[r2SCAN ΔSCF] monoclinic ZrO₂, tantalum–strontium defect pair (Ta_Zr–Sr_Zr), charge -1, atom: Ta with 7 O at 1.91 to 2.25 Å, part of the defect (remark: such values missed their lab check, which had only other elements; the frozen core may make Ta's shifts 10 to 20% too large): Ta 4f core-level shift with respect to Ta_Zr in the +1 charge state = -0.53 eV, initial-state Ta 4f binding-energy shift with respect to the Ta_Zr defect with charge +1 = -0.55 eV, core-hole screening contribution to the Ta 4f binding-energy shift with respect to substitutional Ta_Zr with charge +1 = 0.02 eV